Hf-W-Ga compound Hf2WGa2 (P4/mbm), (100)-oriented surface, 10.3 Å slab
functional: DFT (r2SCAN)
work function φ: 4.2 eV

AlB2-type TaB2 (P6/mmm), (10-11) surface, 16.6 Å film
functional: rev-vdW-DF2
work function φ: 4.7 eV
experiment: TaB2 (P6/mmm): work function = 4.09 eV (298 K)

TaW3Si8 (tantalum tungsten silicide) (C2/m), (001)-oriented surface, 7.9 Å slab
functional: DFT-PBEsol
work function φ: 4.4 eV

CdSb2 (cadmium antimonide) (P-3m1), (0001)-oriented surface, 11.0 Å slab
functional: DFT (r2SCAN)
work function φ: 5.4 eV